* NiAl(100) slab with one In atom substituted at the Ni site 4.3 Å below its Al-terminated surface: RPBE on rescaled rev-vdW-DF2 geometries (remark: the same calculation in rev-vdW-DF2 missed its lab check on pure metals; the clean slab may be magnetic) substitution energy (In taken from gaseous InH3 minus 3/2 H2, Ni returned to ferromagnetic solid Ni) 1.40 eV
* Hf in place of one Si atom 0.3 Å below the Si-terminated C49-TiSi2(021) surface, axes a < c < b: r2SCAN+rVV10 on rescaled rev-vdW-DF2 geometries (remark: the same calculation in rev-vdW-DF2 missed its lab check on pure metals; the real surface would probably be partly covered by its own adatoms) substitution energy (Hf taken from solid Hf, Si returned to solid Si) 0.81 eV, segregation energy (from the like site 5.1 Å deep, negative if this site is favored) -1.17 eV